{"formula": "Al4GaInP6", "sg": "C222", "xc": "hybrid DFT (HSE06)", "remark": "doubtful: it includes the strain energy of another functional's geometry", "energy of mixing ΔE_mix (reference states: GaAl2P3 and InAl2P3, both in space group I-4m2) [meV/atom]": 1.020}